With r2SCAN, we obtain for GaGeMn [P4/nmm, tetragonal] (-2.4% uniaxial strain along [100]) a density of states within about 0.2 eV of the Fermi level of 0.495 states/eV per atom, a spin polarisation near the Fermi level of -15.15 %, a largest spin moment on one atom of 3.205 μB and a uniaxial stress, positive in tension of -2.012 GPa. In experiments on unstrained GaGeMn (Cu2Sb type, P4/nmm), the ordered moment is 1.66 μB (for Mn, M(I) site).
With r2SCAN, we obtain for BaCaNi [P21/m] a lattice constant a of 6.127 Å, a lattice constant b of 4.193 Å, a lattice constant c of 8.385 Å, a density of 3.700 g/cm³, a mean distance to the nearest neighbour of 2.814 Å and a β of the conventional cell of 100.3 °.
Calculations on CrMo3 [Immm, orthorhombic] (+2% biaxial strain in the (001) plane, other dimensions held) with LDA yield a calculated band gap of 0.00 eV.
With SevenNet-l3i5+D3(BJ) (machine-learned potential), we obtain for Ge3S4Se4Si [Imm2, orthorhombic] (remark: doubtful: it relaxed to a cell whose proportions differ from the given one's by over 8%) a bulk modulus of 16 GPa.
With RPA@r2SCAN, we obtain for ZrSi3C4 [P-4m2] a formation energy of -0.11 eV per atom.
With HSE06, we obtain for Ag3Co [I4/mmm, tetragonal] (remark: not the ground state) a net magnetic moment of 0.50 μB per atom.
Calculations on N2TeZr2 [P63/mmc, hexagonal] (at 10 GPa) with SevenNet-0 (machine-learned potential) yield a volume of 15.9 Å³ per atom.
With HISS+SOC, we obtain for HfNa2O6W [R-3, rhombohedral] a volume of 11.8 Å³ per atom.
Calculations on TiO [P-62m] with r2SCAN yield a resistivity times mean free path, ρλ (along c) of 58.15 10⁻¹⁶ Ω m².
With PBEsol, we obtain for MgTiRhIn [F-43m] a formation energy of -0.40 eV per atom.
Calculations on Ba3Sr3P3ICl2 [Cm] with r2SCAN yield a volume of 34.6 Å³ per atom.
Calculations on Ag2SbSn [R3m, rhombohedral] with HSE06 yield a calculated band gap of 0.00 eV.
With MACE-MPA-0 (machine-learned potential), we obtain for ZrSnSe4 [P2/m] (remark: doubtful: it includes the strain energy of another functional's geometry) an energy of mixing from SnSe2 and ZrSe2 in the R-3m structure of 50.59 meV/atom.
Calculations on NaLi2BiI6 [R3] (+3% biaxial strain in the (0001) plane) with AM05 yield a calculated smallest direct gap of 2.683 eV.
Calculations on ordered Mg0.5Zn0.5Se [P-4m2, tetragonal] (at 1 GPa) with r2SCAN yield a calculated band gap of 2.51 eV.
With PBEsol, we obtain for AlBN2 [P3m1] (+0.5% biaxial strain in the (0001) plane) (remark: without LO-TO splitting) a highest zone-center phonon frequency of 1019 cm⁻¹.